DFT results

an O vacancy near the interface of amorphous La2O3 on amorphous SiO2, 1.8 Å into the amorphous La2O3 from interface 1 | TASK (remark: one site in one model; the glass itself may hold the carrier; the defect moves or rebonds away from this site; a lower structure may be missing; the same calculation in HSE06 missed its lab check) | Et − Ev (+2/0), a-La2O3: 4.22 eV